DFT results

quartz-type GeO2, Al_Ge–Si_Ge complex, q = -1 / r2SCAN (remark: such values missed their lab check) / ΔE_B(Ge 2p) w.r.t. perfect bulk (initial-state approx., 1 atom, 4.1 Å from defect center): -0.46 eV / ΔE_B(Ge 2p) w.r.t. perfect bulk (initial-state approx., 1 atom, 4.5 Å from defect center): -0.92 eV